Calculations on zinc-blende ZnSe in F-43m (+1.2% biaxial strain in the (001) plane) with DFT-PBEsol yield a density of 5.300 g/cm³, a ⟨d_NN⟩ of 2.449 Å, a shortest Se–X distance (X in the first shell) of 2.449 Å, a first-shell Se bond distance (max.) of 2.449 Å and an out-of-plane strain normal to (001) of -1.447 %. Experimentally, unstrained ZnSe (cubic, F-43m) has a density of 5.266 g/cm³ (300 K).

Calculations on Al2S3 in R-3c, no. 167 with DFT-PBEsol yield a density of 2.920 g/cm³, a ⟨d_NN⟩ of 2.371 Å, a unit-cell edge length a of 6.023 Å, a length of lattice vector c of 16.30 Å and an average of the 6 shortest interatomic distances from the Al site of 2.408 Å. Experiment gives it a density of 2.36 g/cm³ (γ).

With DFT-PBE, we obtain for HfGeO4 in Cmmm, no. 65 a density of 7.779 g/cm³, a ⟨d_NN⟩ of 1.952 Å, a unit-cell edge length a of 6.549 Å, a b-axis lattice constant of 6.692 Å, a length of lattice vector c of 3.070 Å and an average of the 6 shortest interatomic distances from the Hf site of 2.076 Å.

With DFT-PBEsol, we obtain for Au2Bi in P63/mmc a density of 15.71 g/cm³, a ⟨d_NN⟩ of 2.869 Å, a unit-cell edge length a of 5.064 Å, a length of lattice vector c of 5.738 Å and an average of the 11 shortest interatomic distances from the Bi site of 3.095 Å. When Au2Bi (maldonite, cubic, Fd-3m) is measured, the density is 15.892 g/cm³ (298 K).